Compound; Symmetry; Case; Functional; Remark; Result
HNiOCl(11-20); P63mc; 6.6 Å film; r2SCAN; -; net magnetic moment μ 0.5 μ_B/atom
PdCu4; C2/m; -; PBEsol; doubtful: it relaxed to a cell whose proportions differ from the given one's by over 8%; formation energy per atom -0.1 eV atom⁻¹
CoSeCl; C2/m; -; r²SCAN+rVV10; -; mean atomic volume 19 Å3/atom
Sr3Cu2AgZn3; P-62c; -; PBEsol; -; formation energy per atom -0.1 eV atom⁻¹
Sn5Te6; C2/m; (110) surface, 6.2 Å film; HSE06; doubtful: it includes the strain energy of another functional's geometry; surface energy 0.1 J m⁻²
Cs4CaF5; I4/m; -; SevenNet-l3i5 (machine-learned potential); -; "elastic stiffness c44 9.09 GPa; ν_VRH 0.319; longitudinal wave speed c_L in a polycrystal 2.475 km s⁻¹; polycrystalline shear wave velocity 1.277 km s⁻¹; θ_D from the mean sound velocity 137.5 K"
Rb2CuVS4; Fddd; (010) surface, 13.2 Å film; HSE06; -; surface energy 0.2 J m⁻²
TaNbW2Co12; P3m1; neutral Co vacancy (next to 8 Co, 2 Nb, 1 Ta and 1 W), 48-atom cell; r2SCAN; -; "mean outward relaxation of the nearest neighbours around the defect -0.020 Å; maximum host-atom displacement 0.086 Å"
VCu3O6; Cmc21; -; PBEsol; -; mean atomic volume 13 Å3/atom
Sr2OsH6; Fm-3m; Mg-for-Sr substitution (Mg_{Sr}), 1 in 8; DSH; -; "calculated widest DOS gap near the Fermi level E_F 5.041 eV; calculated energy gap between occupied and unoccupied states 5.041 eV"
Ni3CuAl4; Im-3m; neutral antisite Cu on the Al sublattice (Cu_{Al}), 32-atom cell, from the pure elements; MACE-MPA-0 (machine-learned potential); -; E_f 0.7 eV
LaPdAs; P63/mmc; -; r2SCAN; doubtful: the average over energy may be far from the value at the Fermi level itself, and can even change the other way; DOS near E_F (about ±0.4 eV) 0.378 states/eV per atom
Hg3ZnTe4(1 0 0); I-42m; 9.6 Å film; r2SCAN; -; calculated band-gap energy 1.3 eV
Pt2NiIn4; R-3m; -; r2SCAN; -; mean atomic volume 20 Å3/atom
BaInAuGe2; I4mm; Sn-for-Ge substitution (Sn_{Ge}), 1 in 10; HSE06; -; DOS near E_F (about ±0.4 eV) 0.314 states/eV per atom
NiAlGe; F-43m; Pd substituting for Ni, 1 in 8; r2SCAN; -; DOS near E_F (about ±0.4 eV) 0.312 states/eV per atom